Calculated properties

DFT (PBEsol) gives a rhombohedral holmium oxyfluoride(0001) slab (12.5 Å thick film) (remark: doubtful: the run may have ended in a false, metastable or unconverged electronic or spin state) an ionization potential of 5.34 eV.
HSE06 hybrid DFT gives monoclinic wolframite scandium niobate an energy of formation of -3.23 eV per atom.
DFT (PBEsol) gives CuInSn (F-43m) a volume of 21.0 Å³ per atom.
DFT-LDA gives a neutral Si vacancy (V_Si) (site 3 of 4) in monoclinic Sn2Si4C3Ge3 (No. 6) (24-atom host supercell, chemical potentials taken from the elemental phases) (remark: doubtful: it includes the strain energy of another functional's geometry) a defect formation energy of 0.44 eV.
DFT (PBEsol) gives a neutral Nb vacancy (8-fold site) in Nb6WZn (I4/mmm) (32-atom cell, from the pure elements) a defect formation energy of 2.77 eV.
optB88-vdW predicts that a Pd-for-As substitution (Pd_As) (6-fold site) in monoclinic arsenic selenide (No. 12) (1/12 substitution) (remark: doubtful: the moment doesn't fit the electron count, so bands are partly filled on this k-mesh) has a net spin moment of the cell of 0.574 μB and a largest spin moment on one atom of 0.166 μB.
DFT (PBEsol) predicts that a hexagonal MgFe6Ge6(10-11) slab (No. 191) (7.5 Å thick film) has a surface energy of 1.69 J/m².
DFT (PBEsol) gives the (100) surface of HfGeS (P4/nmm) (7.2 Å film) a mean distance to the nearest neighbour of 2.543 Å, a distance between the film's outermost nuclei of 5.747 Å and a shortest distance between two atoms of 2.494 Å.